{"formula": "gaseous SiCl2(CO)", "case": "name: carbonyldichlorosilicon", "xc": "G0W0@ωB97X-D3(BJ)//ωB97X-D3(BJ)", "remark": "not checked against measurements", "IE of occupied level 10, numbered from the top with degenerate levels merged [eV]": 20.5, "IE of occupied level 11, numbered from the top with degenerate levels merged [eV]": 24.9, "IE of occupied level 12, numbered from the top with degenerate levels merged [eV]": 25.6, "IE of occupied level 13, numbered from the top with degenerate levels merged [eV]": 36.7}
{"formula": "gaseous SiF3(OSiH3)", "case": "name: trifluoro(siloxy)silane", "xc": "G0W0@ωB97X-D3(BJ)//ωB97X-D3(BJ)", "remark": "not checked against measurements", "IE of occupied level 10, numbered from the top with degenerate levels merged [eV]": 21.1, "IE of occupied level 11, numbered from the top with degenerate levels merged [eV]": 32.2, "IE of occupied level 12, numbered from the top with degenerate levels merged [eV]": 38.0, "IE of occupied level 13, numbered from the top with degenerate levels merged [eV]": 38.8}
{"formula": "gaseous SiF(OH)3", "case": "name: fluorotrihydroxysilane", "xc": "G0W0@ωB97X-D3(BJ)//ωB97X-D3(BJ)", "remark": "not checked against measurements", "IE of occupied level 10, numbered from the top with degenerate levels merged [eV]": 20.4, "IE of occupied level 11, numbered from the top with degenerate levels merged [eV]": 31.9, "IE of occupied level 12, numbered from the top with degenerate levels merged [eV]": 32.7, "IE of occupied level 13, numbered from the top with degenerate levels merged [eV]": 37.4}